{"formula": "tetragonal MgSc5Zn4 intermetallic", "sg": "No. 123", "xc": "PET-OMat-S (machine-learned potential)", "bulk modulus K [GPa]": 65}
{"formula": "aluminum nitride AlN", "xc": "HSE06+BSE", "R at 589 nm [%]": 12.94, "n at 589 nm": 2.123, "measured": "refractive index 2.11 (at 1550 nm, 300 K)"}
{"formula": "AcAt3", "case": "(0001)-cut slab, thickness ≈ 12 Å", "xc": "sX-LDA", "computed smallest direct gap [eV]": 3.010}
{"formula": "D022 Pt3V", "sg": "No. 139", "case": "(100) surface, 5.8 Å thin film", "xc": "GGA-PBEsol", "E_surf [J m-2]": 2.69}
{"formula": "C38-type AlGeMn", "case": "lithium at the germanium position, substituted fraction x = 1/8", "xc": "PET-OMat-S (machine-learned potential)", "ΔE_sub [eV]": 1.13}
{"formula": "monoclinic Ag5Al3 intermetallic", "sg": "No. 12", "case": "neutral silver vacancy (site 3 of 3), periodic cell with 24 atoms", "xc": "mBEEF", "electronic density of states near the Fermi level (within about 0.4 eV) [states/eV per atom]": 0.260}
{"formula": "BaSrTe2", "sg": "R3m", "case": "As substituting for Te (site 2 of 2), 1 in 14", "xc": "r²SCAN+D4", "remark": "doubtful: it includes the strain energy of another functional's geometry", "ΔE_sub [eV]": 2.69}
{"formula": "RuCo2CuAl4", "sg": "P4/mmm", "case": "Ni substituting for Co (site 1 of 2), 1 in 8", "xc": "GGA-PBEsol", "ΔE_sub [eV]": -0.21}
{"formula": "tetragonal hafnium zirconium oxide Hf2Zr2O", "sg": "No. 123", "xc": "r²SCAN", "electronic density of states near the Fermi level (within about 0.4 eV) [states/eV per atom]": 0.714}
{"formula": "Ba2YInAg2S2Se4", "sg": "C2/m", "xc": "GGA-PBEsol", "bulk modulus K [GPa]": 52}
{"formula": "Cs4Mg2Pb2As3P", "sg": "Fmm2", "xc": "r²SCAN", "average bond length from As to its 4 closest atoms [Å]": 2.908}
{"formula": "MnFe3CoPd2Ni", "sg": "C2/m", "xc": "r²SCAN", "electronic density of states near the Fermi level (within about 0.4 eV) [states/eV per atom]": 0.725, "spin polarization near E_F [%]": -63.23, "highest spin magnetic moment among all atomic sites [Bohr magnetons]": 3.682}